DFT results

compound	space group	system	method	remark	result
scheelite-type CaMoO4	I41/a	interstitial H	r2SCAN with HSE06 band edges	-	no. of unpaired electrons for defect charge +1 0.00; no. of unpaired electrons for defect charge 0 1; no. of unpaired electrons for defect charge -1 0.00
BaAl(BO3)F2	P-62c	boron-site beryllium	r2SCAN with HSE06 band edges	further charges may be stable	no. of unpaired electrons for defect charge 0 1; no. of unpaired electrons for defect charge -1 0.00
chromatite (CaCrO4)	-	calcium-site yttrium	r2SCAN with HSE06 band edges	further charges may be stable; Its formation energy is below zero at every Fermi level, so either the crystal takes up this defect in bulk, or a competing phase that would limit it isn't listed	no. of unpaired electrons for defect charge +1 0.00; no. of unpaired electrons for defect charge 0 1
2H-CuAlO2	-	oxygen-site nitrogen	r2SCAN with HSE06 band edges	further charges may be stable	no. of unpaired electrons for defect charge 0 1; no. of unpaired electrons for defect charge -1 0.00
RhSbS3	Pnma	rhodium-on-antimony antisite defect	r2SCAN with HSE06 band edges	-	no. of unpaired electrons for defect charge 0 0.00; no. of unpaired electrons for defect charge -1 1; no. of unpaired electrons for defect charge -2 0.00
Ag3NbSe2S2	Cmm2	Cr on Nb's site	r2SCAN+rVV10 with HSE06 band edges	further charges may be stable	no. of unpaired electrons for defect charge 0 1; no. of unpaired electrons for defect charge -1 2
HfAs2O7	P21/c	interstitial As	r2SCAN with HSE06 band edges	further charges may be stable	no. of unpaired electrons for defect charge +3 0.00; no. of unpaired electrons for defect charge +2 1; no. of unpaired electrons for defect charge +1 0.00; no. of unpaired electrons for defect charge -1 0.00; no. of unpaired electrons for defect charge -2 1; no. of unpaired electrons for defect charge -3 0.00
Ba2LaTaO6	C2/m	tantalum-site tungsten	r2SCAN with HSE06 band edges	further charges may be stable	no. of unpaired electrons for defect charge +1 0.00; no. of unpaired electrons for defect charge 0 1; no. of unpaired electrons for defect charge -1 2; no. of unpaired electrons for defect charge -2 3